Calculations on Sr2LaNbO6 [P4/mmm] with MACE-MPA-0 (machine-learned potential) (remark: without LO-TO splitting) yield a highest optical phonon frequency at Γ of 741 cm⁻¹.
With DFT (LDA), we obtain for TiSi (titanium monosilicide) [Cmmm] (-2.4% [001] uniaxial strain, lateral dimensions fixed) (remark: without LO-TO splitting) a highest optical phonon frequency at Γ of 401 cm⁻¹.
Calculations on ordered W0.5Mo0.5SSe [P-6m2] ((0001) biaxial strain, ε∥ = +1%, ε⊥ = 0) with PBE+D3(BJ) (remark: without LO-TO splitting) yield a highest optical phonon frequency at Γ of 419 cm⁻¹.
With DFT (LDA), we obtain for ordered In0.5Al0.5Sb [P3m1] (-1% axial strain in the [11-20] direction) (remark: without LO-TO splitting) a highest optical phonon frequency at Γ of 313 cm⁻¹.